First-principles data

DFT-r2SCAN gives CsLuO2 [P63/mmc] (remark: without LO-TO splitting) a highest phonon wavenumber at q = 0 (without LO–TO splitting) of 485 cm-1.
r2SCAN+rVV10 gives the cesium silver hydride CsAgH2 [P4/mmm, tetragonal] a V/N of 23.0 Å^3/atom.
G0W0 with spin-orbit coupling predicts that KI5O13 [C2, monoclinic] has a calculated band gap Eg of 4.56 eV.
r2SCAN+rVV10 predicts that the sodium lithium telluride NaLiTe [P63mc, hexagonal] has a magnetization M of 0.00 Bohr magnetons per atom.